PBE+D3(BJ) gives a sheet of TiSnS2Se2 [P2/m] (1 layer) a density of states N(E) averaged over approximately EF ± 0.2 eV of 0.204 states/eV per atom.